DFT results

## tungsten trioxide (WO₃) (P4̄2₁m, no. 113), biaxially strained by -0.75% in the (100) plane
hybrid DFT (HSE06) results
lowest optical phonon at the zone centre (negative if imaginary): 41.95 cm⁻¹

## TiPdGe (P6̄2m, no. 189), uniaxial strain ∥ [112̄0]: -0.5%
DFT (r2SCAN) results
lowest optical phonon at the zone centre (negative if imaginary): 80.71 cm⁻¹

## SiSSe (Ima2)
DFT (LDA) results
remark: doubtful: it relaxed to a cell whose proportions differ from the given one's by over 8%
lowest optical phonon at the zone centre (negative if imaginary): 61.65 cm⁻¹

## LaFeCo2 (R-3m)
hybrid DFT (HSE06) results
lowest optical phonon at the zone centre (negative if imaginary): 63.71 cm⁻¹

## ReCrB₂ (Amm2, no. 38)
HISS results
lowest optical phonon at the zone centre (negative if imaginary): 188.8 cm⁻¹

## ScBr₂I (Cmcm, no. 63)
DFT (r2SCAN) results
lowest optical phonon at the zone centre (negative if imaginary): 22.14 cm⁻¹
mean electronic relative permittivity: 4.138
long-wavelength refractive index (mean over directions): 2.034

## SrGeS₂ (R3̄m, no. 166)
hybrid DFT (HSE06) results
lowest optical phonon at the zone centre (negative if imaginary): -58.26 cm⁻¹

## Y₂Sc₃In₂N₇ (R3m, no. 160), biaxially strained by -1.5% in the (0001) plane
PET-OMat-S (machine-learned potential) results
lowest optical phonon at the zone centre (negative if imaginary): 61.12 cm⁻¹